Within optB86b-vdW, the (110) facet of tetragonal MoRh₄ intermetallic (I4/m, tetragonal) (8.5 Å film) (remark: doubtful: it includes the strain energy of another functional's geometry) is found to have a surface energy of 2.97 J/m2.
Within PET-OMat-S (machine-learned potential), the (110) facet of monoclinic potassium osmium bromide (K₂OsBr₆) (C2/m, monoclinic) (11.7 Å film) is found to have a surface energy of 0.04 J/m2.
The (100) surface of Y4SiGeS2 (I-4m2) (14.1 Å film) was studied in SG4 (remark: doubtful: it includes the strain energy of another functional's geometry), where its surface energy equals 0.85 J/m2.
The (110) facet of tetragonal CoNi₃ intermetallic (P4/mmm, tetragonal) (3.5 Å film) was studied in optPBE-vdW (remark: doubtful: it includes the strain energy of another functional's geometry), where its surface energy equals 2.34 J/m2.
The (100) facet of monoclinic yttrium copper oxide (Y₂Cu₂O₅) (C2/m, monoclinic) (11.5 Å film) was studied in DFT (r2SCAN), where its surface energy equals 0.78 J/m2.
Within WC, the tetragonal ordered PbS₀.₂Se₀.₈(110) surface (I4/m, tetragonal) (13.6 Å film) (remark: doubtful: it includes the strain energy of another functional's geometry) is found to have a surface energy of 0.40 J/m2.
Within PBEsol+U+SOC, the (0001) facet of hexagonal plutonium chloride (PuCl₃) (P6₃/m, hexagonal) (8.3 Å film) (remark: doubtful: it includes the strain energy of another functional's geometry) is found to have a surface energy of 0.28 J/m2.
The (110) surface of Cs3BAs2 (C2/c) (6.7 Å film) was studied in DFT (r2SCAN), where its surface energy equals 0.19 J/m2.
The (010) facet of orthorhombic HfAu₅ intermetallic (Cmmm, orthorhombic) (18.1 Å film) was studied in MS-PBEl (remark: doubtful: it includes the strain energy of another functional's geometry), where its surface energy equals 0.95 J/m2.
Within r²SCAN+rVV10, the (0001) surface of Sc4Co2Au (R-3m) (14.2 Å film) is found to have a surface energy of 1.42 J/m2.
The (001) facet of orthorhombic potassium indium sulfide (KInS) (Cmcm, orthorhombic) (6.0 Å film) was studied in DFT (PBEsol), where its surface energy equals 0.23 J/m2.
The (100) surface of AgInS2 (Pmn21) (4.1 Å film) was studied in BEEF-vdW (remark: doubtful: it includes the strain energy of another functional's geometry), where its surface energy equals 0.26 J/m2.